formula & symmetry & case & method & remark & result \\
\hline
BiMoO4 & P2/c & - & r2SCAN & - & bulk modulus B 150 GPa \\
Gd$_3$Ga & Pm-3m, cubic & - & r2SCAN & with most of the surface rearranged & degree of elongation of the equilibrium particle shape 1; equilibrium crystal shape (ECS) flatness 1; Wulff area fraction of the main facet family 44 %; average surface energy of the equilibrium crystal shape 0.921 J m⁻²; formation energy at a particle size of 5 nm -0.111 eV atom⁻¹; ECS sphericity 0.96 \\
TaPd12In3 & I4/mmm & - & r2SCAN & - & magnetic moment 0.00 μB per atom \\
ordered GeSe$_{0.2}$S$_{0.8}$ & C2/m, monoclinic & - & r2SCAN+rVV10 & - & bulk modulus B 65 GPa \\
KLaPdO$_3$ & C2/m, monoclinic & - & r2SCAN & - & static ε$_r$ 13.7 \\
CsAsSe$_3$ & P2$_1$, monoclinic & - & HSE06 & - & theoretical band gap E$_g$ 2.08 eV \\
Mg$_2$Ga$_2$O$_5$ & R3m, rhombohedral & - & r2SCAN & - & average volume per atom 10.9 Å³/atom \\
La$_4$Pd$_3$Cu & Pmm2, orthorhombic & - & r2SCAN & - & theoretical band gap E$_g$ 0.00 eV \\
Mg$_2$PN$_3$ & Cmc2$_1$, orthorhombic & - & r2SCAN+rVV10 & - & density 3.14 g cm⁻³; decomposition energy (negative if stable) -247 meV/atom; cohesive energy E$_c$ 4.77 eV atom⁻¹ \\
Y$_4$N$_3$ & R-3m, rhombohedral & (0001) slab & r2SCAN & on (0001), next to Y & dissociative chemisorption energy of H$_2$ with fragments on neighbouring sites at the r²SCAN level -2.47 eV \\
FeRh7 & Fm-3m & - & r2SCAN & - & shear modulus of elasticity 147 GPa; Young's modulus 371 GPa \\
ordered InSb$_{0.5}$P$_{0.5}$ & P-4m2, tetragonal & - & HSE06+D3 & - & heat of formation -0.16 eV atom⁻¹ \\